When a 2D form of ZrSSe (lattice parameters set to SnSSe values) is calculated with r2SCAN (remark: doubtful), the valence band maximum below the vacuum level is 6.21 eV.
When GaFe3O6 (space group R3, no. 146) is calculated with PBEsol, the D_calc is 5.693 g/cm3, the mean distance to the closest neighbouring atom is 1.913 Å, the unit-cell edge length a is 4.974 Å, the unit-cell parameter c is 13.61 Å and the ⟨dNN⟩ (Ga site, 6-fold coordination) is 2.001 Å.